Computed values

Pt3Cu2Ca (Cmmm) / DFT (r2SCAN) / ΔHf -0.5 eV/atom